First-principles data

Compound  Space group  Functional  Remark  Result
rhombohedral Zn3B7O13Cl boracite  -  DFT-r2SCAN  signs depend on the cell's orientation  33 component of the linear electro-optic tensor r -0.84 pm/V; 22 component of the linear electro-optic tensor r 0.42 pm/V; 13 component of the linear electro-optic tensor r 0.05 pm/V; 51 component of the linear electro-optic tensor r 0.00 pm/V
Ag2HgGeS4  Pc  DFT-r2SCAN  signs depend on the cell's orientation  11 component of the linear electro-optic tensor r 7.50 pm/V; 21 component of the linear electro-optic tensor r -5.37 pm/V; 23 component of the linear electro-optic tensor r 5.14 pm/V; 13 component of the linear electro-optic tensor r -3.86 pm/V; 62 component of the linear electro-optic tensor r -3.65 pm/V; 42 component of the linear electro-optic tensor r 3.62 pm/V